Task: estimate the HISS result for tetragonal Pt₁₂ScSn₃ [P4/mmm, #123].
Answer: near-Fermi-level density of states (DOS, window half-width ≈ 0.4 eV) 0.330 states/eV per atom